Q: What does RPBE//rev-vdW-DF2 give for the reaction 5 MoH2Cp2(g) + 3 SiCl4(g) + 28/3 H2(g) → Mo5Si3(s) + 50/3 CH3CCH(g) + 12 HCl(g) (remark: this method missed its lab check, putting depositions too far uphill)?
A: The electronic energy change of the reaction, ΔE is 22.37 eV, the ΔG_rxn (200 °C, each gas at 1 bar) is 10.93 eV, the ΔG_rxn (300 °C, each gas at 1 bar) is 8.50 eV and the ΔG_rxn (400 °C, each gas at 1 bar) is 6.10 eV.

Task: estimate the rev-vdW-DF2//r2SCAN+rVV10 result for the etch step (*Si)2(*SiCl)SiCl + Cl2(g) → (*Si)2SiCl2 + *SiCl2 (Cl2 breaking the Si-Si dimer bond; biaxially strained by -2%) on Cl-Si(100) surface (2×1, 1 Cl on each dimer atom) (periodic slab with a lateral area of 1.14 nm²) (remark: not checked against measurements).
Answer: reactant adsorption energy (negative if bound) -0.18 eV and relative energy of the product (separated reactants = 0) -1.20 eV

Task: estimate the harmonic transition-state theory on optB88-vdW//rev-vdW-DF2 result for the reaction Rh(C2H4)(Cp)* → Rh(Cp)* + C2H4* on Rh(100) (remark: the same calculation in rev-vdW-DF2 missed its lab check on barriers; the barrier may be far too high, as the path may not begin at the reactant's lowest pose).
Answer: log10 of the reverse rate coefficient in s⁻¹ per surface site at 300 °C, for unit coverages of the reacting species 8.2

Q: What does RPBE + harmonic transition-state theory on rescaled rev-vdW-DF2 geometries and vibrations give for outward diffusion of O at the Al-terminated γ-TiAl(110) surface (indices of the four-atom cell, the most weakly bound atom of an adsorbed layer of 10.2 O atoms/nm² (7 per cell), with the others left on the surface, from its most stable site up to 2.15 Å deep to that on the surface) (remark: not checked against measurements; metastable, as a structure with another adatom moved lies lower; a lower minimum on the inner side makes the barrier from there higher; the saddle leads to a state with another adatom moved)?
A: The log10 k (k in s⁻¹) at 200 °C is 7.0, the log10 k (k in s⁻¹) at 300 °C is 8.0 and the log10 k (k in s⁻¹) at 400 °C is 8.8.

Task: estimate the LAK ΔSCF on r2SCAN geometries result for an O atom (neighbours Ga at 1.92 Å (which has 4 O), Zn at 1.95 Å (3 O), Zn at 2.00 Å (4 O), Ga at 2.12 Å (5 O); 2.38 Å from the defect) at an O vacancy holding two H (charge 0; as two H on metals; the missing O was bonded to 2 Ga and 1 Zn; nearest metals Ga at 2.0 Å, Zn at 2.0 Å, Ga at 2.3 Å, Ga at 3.2 Å and Ga at 3.2 Å) in a-GaZnO (Ga:Zn = 2:1) (remark: not checked against measurements; a learned potential made the glass).
Answer: E_B(O 1s) − ⟨E_B(O 1s, defect-free film)⟩ 0.46 eV

Task: estimate the PBEsol on r2SCAN geometries result for an added Co atom in a-Ge2As3Se5 (charge: 0, configurational average over supercells) (remark: not checked against measurements; a learned potential made the glass; an electronic state is unsure; the guest binds to a flaw of the glass in some cells; charge or spin leaves the guest in some cells; a lower path may be missing).
Answer: overall barrier to travel 10 Å from the most stable position 1.52 eV

Task: estimate the r2SCAN result for an O atom (bonded to 1 In and 2 Ga; 3.65 Å from the defect) at an O vacancy holding one H (charge -1; as H on metal; the missing O was bonded to 4 Ga; nearest metals Ga at 1.4 Å, Ga at 1.8 Å, Ga at 2.3 Å, Ga at 2.5 Å and Ga at 3.3 Å) in amorphous In-Ga oxide (In:Ga = 1:5) (remark: not checked against measurements; a learned potential made the glass; it may ionize in a larger cell; metals trap two of the electrons, and in HSE06 such forms are almost never as stable as charge +1; without the cell's charged background, about 0.2 eV higher per unit of positive charge; with the core hole its sign may differ).
Answer: initial-state chemical shift of the O 1s binding energy from its mean in the defect-free film -0.36 eV and O 1s binding energy shift in the initial-state approximation, relative to the same atom without the defect -0.26 eV

Task: estimate the r2SCAN result for Re_i migration in orthorhombic RhSi (space group Pnma) (lattice parameters b < a < c).
Answer: Q_Bader(Re), lowest-energy state -0.42 e, Re magnetic moment in the lowest-energy configuration 0 μ_B, ground-state relaxation volume 21.4 Å^3, shortest Re-Si distance in the lowest-energy state 2.42 angstrom and shortest Re-Rh distance in the lowest-energy state 2.63 angstrom